Computed values

When Ge2 Li4 Mg1 Se7 in Cc is calculated with r2SCAN, the crystal density is 3.70 g cm⁻³, the energy relative to competing phases is -5 meV per atom and the cohesive energy of the solid is 3.39 eV atom⁻¹.
We ran r2SCAN on KLiGeAs2 in I-4m2 and found that its bulk modulus B0 is 33 GPa.